Simulation summary

| compound | system | theory | remark | ω_harm [cm^-1] | anharmonic frequency (Morse estimate) [cm^-1] | harmonic wavenumber after deuteration (H → D) [cm^-1] |
|---|---|---|---|---|---|---|
| clean 2×1-reconstructed Si(001) surface | band of the symmetric C-H stretch of CH3 bonded to Si (one mode per cell) at the reacting site after the step SiH3CH3(g) → SiH2CH3* + H* (at neighbouring atoms of two dimers in one row (bare Ge and bare Ge)), 2.4 nm² cell | r²SCAN+rVV10 | the product may have lower forms | 3007 | 2877 | 2158 |